gaseous SnCp, name: (cyclopentadienyl)tin by binary-encounter-Bethe (BEB) theory on G0W0 levels//ωB97X-D3(BJ) (remark: not checked against measurements) => total electron-impact ionization cross section at 50 eV 17.4 Å², total electron-impact ionization cross section at 70 eV 17.5 Å², total electron-impact ionization cross section at 100 eV 16.4 Å², total electron-impact ionization cross section at 200 eV 12.3 Å², total electron-impact ionization cross section at 500 eV 6.98 Å², total electron-impact ionization cross section at 1000 eV 4.17 Å²
gaseous NbMe, name: methylniobium by binary-encounter-Bethe (BEB) theory on G0W0 levels//ωB97X-D3(BJ) (remark: not checked against measurements) => total electron-impact ionization cross section at 50 eV 11.3 Å², total electron-impact ionization cross section at 70 eV 11.2 Å², total electron-impact ionization cross section at 100 eV 10.5 Å², total electron-impact ionization cross section at 200 eV 7.89 Å², total electron-impact ionization cross section at 500 eV 4.47 Å², total electron-impact ionization cross section at 1000 eV 2.67 Å²
gaseous MoCp2Cl, name: chlorobis(cyclopentadienyl)molybdenum by binary-encounter-Bethe (BEB) theory on G0W0 levels//ωB97X-D3(BJ) (remark: not checked against measurements) => total electron-impact ionization cross section at 50 eV 33.8 Å², total electron-impact ionization cross section at 70 eV 35.0 Å², total electron-impact ionization cross section at 100 eV 33.5 Å², total electron-impact ionization cross section at 200 eV 26.1 Å², total electron-impact ionization cross section at 500 eV 15.1 Å², total electron-impact ionization cross section at 1000 eV 9.10 Å²
gaseous RhCp(thf), name: (cyclopentadienyl)(tetrahydrofuran)rhodium by binary-encounter-Bethe (BEB) theory on G0W0 levels//ωB97X-D3(BJ) (remark: not checked against measurements) => total electron-impact ionization cross section at 50 eV 33.2 Å², total electron-impact ionization cross section at 70 eV 34.7 Å², total electron-impact ionization cross section at 100 eV 33.6 Å², total electron-impact ionization cross section at 200 eV 26.7 Å², total electron-impact ionization cross section at 500 eV 15.7 Å², total electron-impact ionization cross section at 1000 eV 9.53 Å²
gaseous Y(OMe)2, name: dimethoxoyttrium by binary-encounter-Bethe (BEB) theory on G0W0 levels//ωB97X-D3(BJ) (remark: not checked against measurements) => total electron-impact ionization cross section at 50 eV 14.9 Å², total electron-impact ionization cross section at 70 eV 15.5 Å², total electron-impact ionization cross section at 100 eV 15.1 Å², total electron-impact ionization cross section at 200 eV 12.0 Å², total electron-impact ionization cross section at 500 eV 7.11 Å², total electron-impact ionization cross section at 1000 eV 4.33 Å²
gaseous Cu(CO)2, name: dicarbonylcopper by binary-encounter-Bethe (BEB) theory on G0W0 levels//ωB97X-D3(BJ) (remark: not checked against measurements) => total electron-impact ionization cross section at 50 eV 8.94 Å², total electron-impact ionization cross section at 70 eV 9.87 Å², total electron-impact ionization cross section at 100 eV 10.1 Å², total electron-impact ionization cross section at 200 eV 9.00 Å², total electron-impact ionization cross section at 500 eV 6.00 Å², total electron-impact ionization cross section at 1000 eV 3.87 Å²
gaseous GaMe(SMe), name: (methanethiolato)(methyl)gallium by binary-encounter-Bethe (BEB) theory on G0W0 levels//ωB97X-D3(BJ) (remark: not checked against measurements) => total electron-impact ionization cross section at 50 eV 13.8 Å², total electron-impact ionization cross section at 70 eV 14.1 Å², total electron-impact ionization cross section at 100 eV 13.4 Å², total electron-impact ionization cross section at 200 eV 10.5 Å², total electron-impact ionization cross section at 500 eV 6.24 Å², total electron-impact ionization cross section at 1000 eV 3.85 Å²
gaseous Sn(NMe2)4, name: tetrakis(dimethylamido)tin (TDMASn) by binary-encounter-Bethe (BEB) theory on G0W0 levels//ωB97X-D3(BJ) (remark: not checked against measurements) => total electron-impact ionization cross section at 50 eV 37.2 Å², total electron-impact ionization cross section at 70 eV 39.1 Å², total electron-impact ionization cross section at 100 eV 37.8 Å², total electron-impact ionization cross section at 200 eV 29.7 Å², total electron-impact ionization cross section at 500 eV 17.3 Å², total electron-impact ionization cross section at 1000 eV 10.4 Å²
gaseous W(vtms)(CO)4, name: tetracarbonyl(vinyltrimethylsilane)tungsten by binary-encounter-Bethe (BEB) theory on Hartree-Fock orbitals with an ωB97M-V threshold (remark: not checked against measurements) => total electron-impact ionization cross section at 50 eV 29.0 Å², total electron-impact ionization cross section at 70 eV 31.3 Å², total electron-impact ionization cross section at 100 eV 31.0 Å², total electron-impact ionization cross section at 200 eV 25.2 Å², total electron-impact ionization cross section at 500 eV 15.1 Å², total electron-impact ionization cross section at 1000 eV 9.24 Å²
gaseous CoCp(C2Me2)(CO), name: (2-butyne)(carbonyl)(cyclopentadienyl)cobalt by binary-encounter-Bethe (BEB) theory on Hartree-Fock orbitals with an ωB97M-V threshold (remark: not checked against measurements; its ionization threshold is unsure) => total electron-impact ionization cross section at 50 eV 23.4 Å², total electron-impact ionization cross section at 70 eV 25.4 Å², total electron-impact ionization cross section at 100 eV 25.4 Å², total electron-impact ionization cross section at 200 eV 21.2 Å², total electron-impact ionization cross section at 500 eV 13.1 Å², total electron-impact ionization cross section at 1000 eV 8.09 Å²
gaseous MgH(NEt2), name: (diethylamido)hydridomagnesium by binary-encounter-Bethe (BEB) theory on Hartree-Fock orbitals with an ωB97M-V threshold (remark: not checked against measurements) => total electron-impact ionization cross section at 50 eV 15.8 Å², total electron-impact ionization cross section at 70 eV 16.5 Å², total electron-impact ionization cross section at 100 eV 15.8 Å², total electron-impact ionization cross section at 200 eV 12.3 Å², total electron-impact ionization cross section at 500 eV 7.10 Å², total electron-impact ionization cross section at 1000 eV 4.27 Å²
gaseous Ir(dmae)2, name: bis(2-dimethylaminoethoxo)iridium by binary-encounter-Bethe (BEB) theory on G0W0 levels//ωB97X-D3(BJ) (remark: not checked against measurements) => total electron-impact ionization cross section at 50 eV 40.8 Å², total electron-impact ionization cross section at 70 eV 42.8 Å², total electron-impact ionization cross section at 100 eV 41.6 Å², total electron-impact ionization cross section at 200 eV 33.1 Å², total electron-impact ionization cross section at 500 eV 19.5 Å², total electron-impact ionization cross section at 1000 eV 11.8 Å²
gaseous Y(NMe2)2(OH), name: bis(dimethylamido)(hydroxo)yttrium by binary-encounter-Bethe (BEB) theory on G0W0 levels//ωB97X-D3(BJ) (remark: not checked against measurements) => total electron-impact ionization cross section at 50 eV 23.9 Å², total electron-impact ionization cross section at 70 eV 25.2 Å², total electron-impact ionization cross section at 100 eV 24.5 Å², total electron-impact ionization cross section at 200 eV 19.4 Å², total electron-impact ionization cross section at 500 eV 11.4 Å², total electron-impact ionization cross section at 1000 eV 6.91 Å²
gaseous Co(CO)(NO)(CNMe), name: carbonyl(methyl isocyanide)(nitrosyl)cobalt by binary-encounter-Bethe (BEB) theory on Hartree-Fock orbitals with an ωB97M-V threshold (remark: not checked against measurements; its ionization threshold is unsure; spin-contaminated) => total electron-impact ionization cross section at 50 eV 12.1 Å², total electron-impact ionization cross section at 70 eV 13.5 Å², total electron-impact ionization cross section at 100 eV 14.0 Å², total electron-impact ionization cross section at 200 eV 12.2 Å², total electron-impact ionization cross section at 500 eV 7.82 Å², total electron-impact ionization cross section at 1000 eV 4.93 Å²